Simulation summary

## VPtSe4, substitutional phosphorus on the selenium site (site 3 of 4) in a sheet, 6.25% P-doped
r2SCAN meta-GGA results
thickness between the outermost atoms: 3.404 Å
average of the 3 shortest interatomic distances from the doping site: 2.355 Å
areal strain based on area per atom: -0.518 %

## Y$_2$GeCl$_2$, neutral Y vacancy in a sheet, simulation box of 45 atoms
r2SCAN meta-GGA results
thickness between the outermost atoms: 6.598 Å
average outward breathing displacement of the defect's nearest neighbours: 0.133 Å
largest atomic shift in the host crystal: 0.459 Å

## Sn$_2$TeSe$_6$, neutral Te on the Sn site in a sheet, simulation box of 27 atoms
HSE06 hybrid DFT results
thickness between the outermost atoms: 3.305 Å
average outward breathing displacement of the defect's nearest neighbours: 0.078 Å
largest atomic shift in the host crystal: 0.143 Å

## Tl$_2$HSBr, (100) film, around 12 Å in thickness, indices relative to the ordered structure's axes, outermost Tl exchanged for Cs
DFT (PBEsol) results
thickness between the outermost atoms: 10.91 Å
distance from a substituted site to the nearest host atom in the film: 3.300 Å

## AcPtI, neutral Ac vacancy in a sheet, simulation box of 24 atoms
r2SCAN meta-GGA results
thickness between the outermost atoms: 8.377 Å
average outward breathing displacement of the defect's nearest neighbours: -0.057 Å
largest atomic shift in the host crystal: 0.359 Å

## CaO4Cl2, neutral Ca vacancy in a sheet, 28-atom cell
r2SCAN meta-GGA results
thickness between the outermost atoms: 4.407 Å
average outward breathing displacement of the defect's nearest neighbours: 0.424 Å
largest atomic shift in the host crystal: 0.460 Å

## Ni$_2$PtF$_8$, (001) film, around 8 Å in thickness, indices relative to the ordered structure's axes, outermost F exchanged for H
DFT (PBEsol) results
thickness between the outermost atoms: 8.230 Å
distance from a substituted site to the nearest host atom in the film: 1.523 Å

## nickel diselenide (NiSe$_2$), neutral Se on the Ni site in a sheet, simulation box of 36 atoms
HSE06 hybrid DFT results
thickness between the outermost atoms: 2.790 Å
average outward breathing displacement of the defect's nearest neighbours: 0.217 Å
largest atomic shift in the host crystal: 0.220 Å

## ordered AuBr$_{0.5}$I$_{0.5}$, Zn-on-Au substitution in a sheet, Zn doping level: 25%
DFT (PBEsol) results
thickness between the outermost atoms: 5.012 Å
average of the 6 shortest interatomic distances from the doping site: 2.723 Å
areal strain based on area per atom: -11.56 %

## ordered W$_{0.5}$Mo$_{0.5}$S$_{1.5}$Se$_{0.5}$, neutral S on the W site in a sheet, simulation box of 36 atoms
HSE06 hybrid DFT results
thickness between the outermost atoms: 3.415 Å
average outward breathing displacement of the defect's nearest neighbours: 0.041 Å
largest atomic shift in the host crystal: 0.193 Å

## Na$_3$H$_2$I, (100) film, around 9 Å in thickness, indices relative to the ordered structure's axes, outermost Na exchanged for K
DFT (PBEsol) results
thickness between the outermost atoms: 7.421 Å
distance from a substituted site to the nearest host atom in the film: 2.643 Å

## HfZrS2Te2, neutral S vacancy in a sheet, 36-atom cell
r2SCAN meta-GGA results
thickness between the outermost atoms: 3.780 Å
average outward breathing displacement of the defect's nearest neighbours: 0.437 Å
largest atomic shift in the host crystal: 0.439 Å

## MoVS$_3$Se, I-on-S substitution (site 2 of 3) in a sheet, I doping level: 8.33%
r2SCAN meta-GGA results
thickness between the outermost atoms: 3.556 Å
average of the 3 shortest interatomic distances from the doping site: 2.768 Å
areal strain based on area per atom: 1.567 %

## Hf2TiS4Se2, neutral Se-on-S antisite (next to 2 Hf and 1 Ti) in a sheet, 27-atom cell
r2SCAN meta-GGA results
thickness between the outermost atoms: 3.128 Å
average outward breathing displacement of the defect's nearest neighbours: 0.016 Å
largest atomic shift in the host crystal: 0.023 Å

## Zr$_3$S$_2$Se$_3$Te, neutral Zr vacancy (next to 1 S, 4 Se and 1 Te) in a sheet, simulation box of 27 atoms
HSE06 hybrid DFT results
thickness between the outermost atoms: 3.520 Å
average outward breathing displacement of the defect's nearest neighbours: -0.298 Å
largest atomic shift in the host crystal: 2.291 Å

## HfSSe, neutral Se on the Hf site (next to 2 S and 4 Se) in a sheet, simulation box of 36 atoms
r2SCAN meta-GGA results
thickness between the outermost atoms: 3.205 Å
average outward breathing displacement of the defect's nearest neighbours: -0.037 Å
largest atomic shift in the host crystal: 0.042 Å

## Ta$_2$W$_2$MoS$_{10}$, neutral S vacancy (next to 1 Ta and 2 W) in a sheet, simulation box of 30 atoms
r2SCAN meta-GGA results
thickness between the outermost atoms: 3.321 Å
average outward breathing displacement of the defect's nearest neighbours: -0.020 Å
largest atomic shift in the host crystal: 0.121 Å

## ordered In$_{0.75}$Ga$_{0.25}$Te$_{0.125}$Se$_{0.875}$, neutral Ga on the Se site (site 4 of 7) in a sheet, simulation box of 32 atoms
r2SCAN meta-GGA results
thickness between the outermost atoms: 5.443 Å
average outward breathing displacement of the defect's nearest neighbours: 0.171 Å
largest atomic shift in the host crystal: 0.258 Å

## ScInS3, neutral S vacancy (next to 2 In and 1 Sc) in a sheet, 20-atom cell
HSE06 hybrid DFT results
thickness between the outermost atoms: 7.344 Å
average outward breathing displacement of the defect's nearest neighbours: -0.124 Å
largest atomic shift in the host crystal: 0.376 Å

## TaMoReS$_6$, neutral Mo on the S site (next to 1 Re and 2 Ta) in a sheet, simulation box of 27 atoms
r2SCAN meta-GGA results
thickness between the outermost atoms: 3.573 Å
average outward breathing displacement of the defect's nearest neighbours: 0.022 Å
largest atomic shift in the host crystal: 0.106 Å